First-principles data

Crystal  Symmetry  Theory  Result
ReW₃Se₄Te₄  P3m1  optB86b-vdW  net moment 0.05 μB/atom
ThOs₂Ge₂  I4/mmm  r2SCAN  elastic constant C33 277.6 GPa; elastic constant C44 82.75 GPa; Poisson's ratio (Hill average) 0.297; longitudinal speed of sound in a polycrystal 4.598 km/s; transverse speed of sound in a polycrystal 2.471 km/s; elastic Debye temperature 311.2 K